First-principles data

compound	symmetry	case	method	remark	result
bare W(110)	-	reaction SiMe2(C2H4CF3)(NMe2) → C7H15F3NSi* + H* (by C-H scission; SiMe2(C2H4CF3)(NMe2) = (dimethylamino)dimethyl(3,3,3-trifluoropropyl)silane), 1.13 nm² cell, gas at 10 Pa	transition-state theory on rev-vdW-DF2//r2SCAN+rVV10	this method missed its lab check on sticking probabilities	Arrhenius activation energy of the reaction from the adsorbed state (250 °C) 0.23 eV; log10 of the rate constant of the reaction from the adsorbed state in s⁻¹ (250 °C) 10.1; log10 of the reverse rate constant in s⁻¹ (250 °C) 1.3; log10 of the reaction probability per collision (250 °C) 0.0
Mo_W–V_Se complex in free-standing monolayer 2H-WSe2	-	-	dielectric-dependent range-separated hybrid r2SCAN	such values missed their lab check	transition level above valence band (0/-1) 1.77 eV; transition level below conduction band (0/-1) 0.81 eV; transition level relative to the vacuum level (0/-1) -4.00 eV
Te-site Ti in free-standing 2H-MoTe2 single layer	-	-	dielectric-dependent range-separated hybrid r2SCAN	such values missed their lab check	transition level above valence band (+1/0) 0.30 eV; transition level below conduction band (+1/0) 1.60 eV; transition level relative to the vacuum level (+1/0) -5.10 eV
gaseous Ru(OMe)3	-	name: trimethoxoruthenium	PBE0-D3(BJ)//ωB97X-D3(BJ)	not checked against measurements	vertical ionization energy 7.76 eV; adiabatic ionization energy 7.49 eV; vertical electron affinity 0.69 eV
MeCpH adsorbed on Pt(111)	-	MeCpH: 1-methylcyclopentadiene	detailed balance with unit sticking on rev-vdW-DF2	this method missed its lab check on binding energies	log10 of the desorption rate constant in s⁻¹ (200 °C) -5.9; log10 of the desorption rate constant in s⁻¹ (300 °C) -1.6; log10 of the desorption rate constant in s⁻¹ (400 °C) 1.4
dissociation of WOI2⁻ into WOI and I⁻ in the gas phase	-	-	ωB97M-V//ωB97X-D3(BJ)	not checked against measurements	dissociation energy at 0 K 2.53 eV
F adatom on clean m-WO3(001)	-	adsorbate loading of 0.92 per nm²	rev-vdW-DF2//r2SCAN+rVV10	not checked against measurements; a self-trapped state could be lower; the gap nearly closes, so it's sensitive to the cell and method	adsorption energy (negative if bound) -1.96 eV; adsorption energy (against half a free F2 molecule) -0.78 eV
PO adsorbed on CoAl(110) exposing both Al and Co atoms	-	-	optB88-vdW//rev-vdW-DF2	the same calculation in rev-vdW-DF2 missed its lab check	formation energy (against H2O(g), PH3(g) and H2(g)) -1.81 eV
the reaction Ir(C2H4)* → Ir* + C2H4* on Ir(111)	-	-	harmonic transition-state theory on r2SCAN+rVV10//rev-vdW-DF2	the same calculation in rev-vdW-DF2 missed its lab check on barriers	log10 of the forward rate constant in s⁻¹ (200 °C) 0.4; log10 of the forward rate constant in s⁻¹ (300 °C) 2.4; log10 of the forward rate constant in s⁻¹ (400 °C) 3.8; log10 of the backward rate constant in s⁻¹ (300 °C, per site at unit coverages) 9.7
the Al vacancy on Al-terminated CsCl-type OsAl(111)	-	ideal cut, lowest-energy termination	GGA-PBEsol	not checked against measurements; its lowest form is Os vacancy plus Os on Al's site; this ideal face wouldn't be stable in equilibrium	effective formation energy (against the bulk, stoichiometric crystal at 300 °C) 0.28 eV
an extra Mo atom in organosilicate glass (SiCOH) with CH2 as a quarter of its bridges	-	charge +2, Fermi level at mid-gap, mean over cells' lowest sites	r2SCAN+rVV10 on r2SCAN geometries	not checked against measurements; the glass is a bond-switching model	solution energy (against bulk Mo) 6.14 eV; solution energy (against a free Mo atom) 0.15 eV
amorphous In-Ga-Zn oxide (In:Ga:Zn = 1:1:2)	-	Zn atom (neighbours O at 1.92, 2.12 and 2.13 Å; H at 1.72 Å; nearest metal Zn at 2.97 Å; 1.72 Å from the defect) at an O vacancy holding one H (charge -1; as H on metal; the missing O was bonded to 2 In and 2 Zn; nearest metals In at 1.7 Å, Zn at 1.9 Å, Zn at 2.0 Å, Zn at 2.6 Å and Zn at 3.3 Å)	r2SCAN meta-GGA	not checked against measurements; a learned potential made the glass; it may ionize in a larger cell; metals trap two of the electrons, and in HSE06 such forms are almost never as stable as charge +1; includes a lasting rearrangement of the glass; without the cell's charged background, about 0.2 eV higher per unit of positive charge; with the core hole its sign may differ	initial-state Zn 1s binding-energy shift (relative to its element's mean in the defect-free film) 0.22 eV; initial-state Zn 1s binding-energy shift (relative to the same atom without the defect) 0.18 eV
the reactant complex of the gas-phase oxidative addition Ru(tmm)(CO)2 + CH3OH → RuH(CH3O)(tmm)(CO)2	-	singlet; tmm: trimethylenemethane	PW6B95-D3(BJ)//ωB97X-D3(BJ)	not checked against measurements	enthalpy at 298 K relative to the separated reactants -69.2 kJ/mol
zinc blende Si0.5Ge0.5	F-43m, No. 216	interstitial hydrogen atom, ordered compound, not a random alloy, M_tot(q = +1) = 0 μB, M_tot(q = 0) = 1 μB, q = 0 in a local, not global, energy minimum	r2SCAN meta-GGA	one charge is never the lowest (negative U); from an extrapolated curve; such barriers missed their lab check, and real ones can be far lower	classical capture barrier from the configuration-coordinate curves (electron capture at charge +1) 0.17 eV
amorphous Zn2SiO4	-	reaction Si-O + HF → Si-F + H-O of one molecule with one Si-O bond, at one 1.64 Å bond picked for a low transition state, with the attacked Si bonded to 4 O, and the leaving O to 1 Si and 2 Zn at angles of 108° and 125° to the bond	PBE0-D3(BJ) on r2SCAN+rVV10 geometries	a learned potential made the glass	computed gap of the cell at Γ (before the molecule comes) 4.84 eV; computed gap of the cell at Γ (in the product) 4.87 eV
isolated Kr⁰–La⁰ atom pair	-	best candidate found for the electronic ground state	scalar-relativistic r2SCAN	-	energy of the next electron configuration found above the lowest (0.35 Å apart) 0.72 eV; energy of the next electron configuration found above the lowest (0.45 Å apart) 0.45 eV; energy of the next electron configuration found above the lowest (0.5 Å apart) 0.58 eV; energy of the next electron configuration found above the lowest (0.6 Å apart) 0.88 eV; energy of the next electron configuration found above the lowest (0.7 Å apart) 0.39 eV; energy of the next electron configuration found above the lowest (1 Å apart) 0.75 eV
tetragonal P42/nmc phase of HfO2 with La (6.25% of cation sites) and Sc (6.25% of cation sites), charge-balanced by vacancies on 3.12% of the O sublattice	-	relaxed lattice parameters and positions (zero stress), one Hf28La2Sc2O62 SQS, no configurational averaging	HSE06 hybrid DFT	the same calculation in r2SCAN+rVV10 missed its lab check; the tetragonal cell is distorted, and is tetragonal only on average	mean static permittivity (at fixed strain) 31.5; lowest principal static permittivity (at fixed strain) 23.9; middle principal static permittivity (at fixed strain) 30.1; highest principal static permittivity (at fixed strain) 40.5
atomic O adsorbed on GaN(10-10), with one NH2 on each top Ga and one H on each top N	-	coverage 1.01 per nm², reacted: NOH2 (with NH2 from the surface, on Ga)	RPBE-D3//r2SCAN+rVV10	not checked against measurements; other products may be lower	reactive adsorption energy from the gas (negative if exothermic) -3.28 eV
amorphous InGaZnO4	-	O atom (bonded to 2 In, 1 Ga and 1 Zn at 1.86 to 2.34 Å), defect-free, quenched sample 1	r2SCAN with semicore states	such values missed their lab check; a learned potential made the glass	quadrupole coupling C_Q of ¹⁷O -3.19 MHz
PtAl	P2_13, No. 198	Al_Pt antisite paired with an Pt interstitial, lowest-energy configuration found	r2SCAN meta-GGA	-	relaxation volume (128-site supercell) 25.5 Å³
monoclinic hafnium(IV) oxide	-	tungsten-for-hafnium substitution, most favourable atomic arrangement for each defect charge	DD-r2SCAN	not checked against measurements	relaxation volume (charge 0) -2.4 Å³
2×1-reconstructed (100) face of germanium with each row consisting of identically oriented OH–Ge–Ge–H dimers	-	band of the O-H stretch of OH bonded to Ge (one mode per cell) at the reacting site after the step O-H* + Hf(NEtMe)4 → O-Hf(NEtMe)3* + HNEtMe, 1.3 nm² supercell	GGA-PBEsol	not checked against measurements; the product may have lower forms	infrared intensity (per cell, field normal to the surface) 4.8 km/mol
AlN:O in the held-flat layered hexagonal structure, O on 12.5% of anion sites, compensating cation vacancies on 4.17% of cation sites	-	Al46N42O6 periodic cell, no epitaxial constraint, relaxed lattice	HSE06 on r2SCAN+rVV10 geometries	not checked against measurements	energy relative to the wurtzite phase 181.3 meV per formula unit
electron-impact ion-pair formation from gas-phase Ti(NH2)3 yielding Ti(NH2)2⁺ and NH2⁻	-	-	ωB97M-V//ωB97X-D3(BJ)	not checked against measurements	thermochemical threshold energy at 0 K 9.72 eV